Bi3Ba5O [Fmmm, No. 69], point defect V(Bi)^0 (site 2 of 3), relative to the pure elements, supercell of 36 atoms by hybrid DFT (HSE06) (remark: doubtful: it includes the strain energy of another functional's geometry) -> defect formation energy 2.04 eV